Computed values

Ni5Ge (space group C2/m), (100) surface, 3.7 Å film / HSE06 hybrid DFT (remark: doubtful: it includes the strain energy of another functional's geometry) / E_surf 1.7 J/m2
tetragonal Ca2Mg3La (space group P4/mmm, tetragonal) / DFT (PBEsol) / near-Fermi-level density of states (DOS, window half-width ≈ 0.4 eV) 0.960 states/eV per atom
monoclinic CaY5Se6 (010) surface (space group C2/m, monoclinic), t_film = 6.0 Å / DFT (PBEsol) / near-Fermi-level density of states (DOS, window half-width ≈ 0.2 eV) 0.608 states/eV per atom
cubic Ba2P (110) surface (space group Fd-3m, cubic), t_film = 11.6 Å / HISS / workfunction 2.2 eV